## MnBiAsO5 (P-1), Ni substituting for Mn, 1 in 4
r2SCAN+rVV10 results
calculated max. energy gap near EF: 1.812 eV
calculated E_gap (HOMO-LUMO): 1.812 eV

## orthorhombic HgS₃Zn₂ (Pmm2, orthorhombic), neutral S vacancy defect (site 3 of 4), 48-site supercell, all Δμ = 0 relative to the elemental phases
PBEsol results
defect formation enthalpy ΔHf: 1.87 eV

## ZrInSeS (R3m), (11-20) surface, 3.6 Å film
r2SCAN+SOC results
calculated electronic band gap: 0.00 eV

## Cd3STe2 (P1), As substituting for Te (site 1 of 4), 1 in 8
HSE06 results
remark: doubtful: it includes the strain energy of another functional's geometry
substitution energy E_sub: 1.80 eV

## tetragonal ZrGeO₄ (zirconium germanate) (I4₁/amd, tetragonal), (1 1 0) slab, film 4.7 angstroms in thickness
r2SCAN results
ionization potential (IP): 8.04 eV

## monoclinic F₆FeY (C2/m, monoclinic)
r2SCAN results
calculated electronic band gap: 2.65 eV

## monoclinic BiCGeSc₄ (P2₁/m, monoclinic), Au incorporated on the Bi sublattice, 1 in every 4 substituted
rev-vdW-DF2 results
remark: doubtful: it includes the strain energy of another functional's geometry
substitution energy E_sub: -0.13 eV

## rhombohedral Al₂N₄ScY (112̄0) surface (R3m, rhombohedral), film 6.2 angstroms in thickness
r2SCAN+SOC results
CBM depth below vacuum: 2.05 eV

## ScAsTe (P4/nmm)
PET-MAD-S 1.6 (machine-learned potential) results
compression modulus: 68 GPa

## hexagonal Ga₃In₂NiY₃ (P6̄2m, hexagonal)
PBEsol results
c33: 132.9 GPa
c44: 73.95 GPa
Voigt-Reuss-Hill Poisson ratio ν_VRH: 0.259
longitudinal acoustic velocity (polycrystalline average): 4.465 km s⁻¹
transverse wave speed cT in a polycrystalline solid: 2.547 km s⁻¹
Debye temperature derived from elastic moduli: 307.6 K

## 1T-tin disulfide
TASK results
remark: doubtful
mh* (harmonic average over directions): 0.725 m_e

## orthorhombic PdTe₂ (palladium ditelluride) (Pnma, orthorhombic), neutral Te vacancy defect (site 2 of 2), 24-atom supercell, Te-rich conditions
r2SCAN+SOC results
remark: doubtful: it includes the strain energy of another functional's geometry
defect formation enthalpy ΔHf: 1.08 eV

## hexagonal NaPRb₂ (P6₃/mmc, hexagonal)
BLYP results
heat of formation: -0.42 eV atom⁻¹

## tetragonal Bi₂MgSn (1 1 0) surface (I4̄2d, tetragonal), film 14.2 angstroms in thickness
rev-vdW-DF2 results
calculated direct gap Eg,dir: 0.257 eV

## orthorhombic AgAuCu₄Sn₂ (Amm2, orthorhombic), neutral Sn-on-Cu antisite (site 1 of 2), periodic cell with 32 atoms
BEEF-vdW results
near-Fermi-level density of states (DOS, window half-width ≈ 0.4 eV): 0.269 states/eV per atom

## Pd3Ag (Pm-3m), (111) surface, 6.8 Å film
rMS-RPBEl results
WF: 4.90 eV

## HfSnGe2O8 (Cmmm), (010) surface, 9.9 Å film
HISS+SOC results
ionization potential (IP): 8.92 eV

## hexagonal Ag₃In (0001) surface (P6₃/mmc, hexagonal), film 9.5 angstroms in thickness
r2SCAN+D3(BJ)+SOC results
near-Fermi-level density of states (DOS, window half-width ≈ 0.2 eV): 0.322 states/eV per atom

## Ga5Al3N6As2 (P3m1), neutral As vacancy (next to 4 Ga), 48-atom cell, from the pure elements
r2SCAN+SOC results
defect formation enthalpy ΔHf: -2.16 eV

## pyrite-type GeN2 (Pa-3)
HSE06 results
calculated max. energy gap near EF: 3.948 eV
calculated E_gap (HOMO-LUMO): 3.948 eV

## Fe3Si (Fm-3m), In substituting for Si, 1 in 8
r2SCAN results
near-Fermi-level density of states (DOS, window half-width ≈ 0.4 eV): 0.762 states/eV per atom
electron spin polarization in an energy window around EF: -46.38 %
largest local spin magnetic moment μ_spin: 2.687 μ_B

## hexagonal Br₂FY (P6₃/mmc, hexagonal), nanosheet, 2 ML
HSE12s results
calculated electronic band gap: 5.30 eV

## Si35C33O2 (P3), far pair
CHGNet 0.3.0 (machine-learned potential) results
pair interaction energy E_int (negative values indicate attraction): 0.079 eV

## rhombohedral HfN₂NbZr (R3m, rhombohedral)
PET-OMAD-S (machine-learned potential) results
heat of formation: -1.49 eV atom⁻¹